Computed values

crystal  symmetry  functional  remark  result
CsSrI3  Cmcm, #63  r2SCAN+rVV10  -  reaction energy for loss of iodine as a solid 2.97 eV atom⁻¹; mass fraction released as I in the first step 42.2 %
CsSnI3  Pnma, #62  r2SCAN+rVV10  the crystal is unstable  reaction energy for loss of iodine as a solid 0.83 eV atom⁻¹